First-principles data

At the GGA-PBEsol level, a neutral Zn-site vacancy in BaZnO<sub>2</sub> (barium zincate) in Cmcm, #63 (32-atom cell) (remark: doubtful: the moment doesn't fit the electron count, so bands are partly filled on this k-mesh) shows a net magnetic moment of the simulation cell (spin only) of 1.356 μB and a maximum atom-resolved spin moment of 0.183 μB. According to r²SCAN, S incorporated on the O sublattice in MgMnC<sub>2</sub>O<sub>6</sub> in R-3, #148 (1 in 18) has a net magnetic moment of the simulation cell (spin only) of 15 μB and a maximum atom-resolved spin moment of 4.483 μB. At the r²SCAN level, Ru substituting for Ca in CaWO4 in I41/a (10% Ru) shows a net magnetic moment of the simulation cell (spin only) of 4 μB and a maximum atom-resolved spin moment of 3.209 μB. According to HSE12s, a neutral Co-site vacancy (site 2 of 2) in Co<sub>3</sub>In<sub>2</sub>O<sub>8</sub> in C2/m, #12 (26-atom cell) has a net magnetic moment of the simulation cell (spin only) of 5 μB and a maximum atom-resolved spin moment of 1.194 μB. According to GGA-PBEsol, a neutral As-site vacancy in SrBiAsO<sub>5</sub> in P-1, #2 (32-atom cell) has a net magnetic moment of the simulation cell (spin only) of 1 μB and a maximum atom-resolved spin moment of 0.295 μB. At the EV93 level, C incorporated on the O sublattice (site 3 of 4) in CaAl<sub>2</sub>O<sub>4</sub> (monocalcium aluminate) in P2<sub>1</sub>/m, #11 (12.5% C) shows a net magnetic moment of the simulation cell (spin only) of 1.999 μB and a maximum atom-resolved spin moment of 0.742 μB. At the TASK level, Li substituting for Si in alpha-quartz SiO2 in P3221 (16.7% Li) shows a net magnetic moment of the simulation cell (spin only) of 3 μB and a maximum atom-resolved spin moment of 0.684 μB. At the GGA-PBEsol level, N substituting for O in H2MnOCl2 in Pnma (1 in 8) shows a net magnetic moment of the simulation cell (spin only) of 39 μB and a maximum atom-resolved spin moment of 4.223 μB. At the GGA-PBEsol level, Bi incorporated on the Pb sublattice (site 2 of 2) in Pb<sub>3</sub>SnSe<sub>4</sub> in Cmmm, #65 (16.7% Bi) (remark: doubtful) shows a net magnetic moment of the simulation cell (spin only) of 0.140 μB and a maximum atom-resolved spin moment of 0.032 μB. According to GGA-PBEsol, Bi incorporated on the Se sublattice in MgTl<sub>2</sub>SiSe<sub>4</sub> in I-42m, #121 (1 in 16) (remark: doubtful) has a net magnetic moment of the simulation cell (spin only) of 0.329 μB and a maximum atom-resolved spin moment of 0.080 μB. At the SCAN+rVV10 level, Te incorporated on the Br sublattice in Cs<sub>2</sub>LiIrBr<sub>6</sub> in P-3m1, #164 (1 in 18) shows a net magnetic moment of the simulation cell (spin only) of 1 μB and a maximum atom-resolved spin moment of 0.372 μB. At the optPBE-vdW level, neutral antisite Cd on the Co sublattice in CdCoC<sub>2</sub>O<sub>6</sub> in R-3, #148 (40-atom cell) shows a net magnetic moment of the simulation cell (spin only) of 9 μB and a maximum atom-resolved spin moment of 2.597 μB.